- gaseous SeCl(OEt), name: chloro(ethoxo)selenium: ωB97X-D3(BJ) Se–Cl distance 2.162 Å, Se–O distance 1.759 Å, Cl-Se-O bond angle 100 deg